Compound, System, Method, d(Zn–As) for the 4 closest As atoms [Å], Stretching force constant between zinc and each of its 4 nearest arsenic atoms [eV/Å²], d(Zn–Al) for the 6 closest Al atoms [Å], Stretching force constant between zinc and each of its 6 nearest aluminum atoms [eV/Å²]
zinc blende AlAs, "interstitial Zn (Zn_i), net charge +2 e", PBEsol, 2.50, 3.3, 2.93, 1.4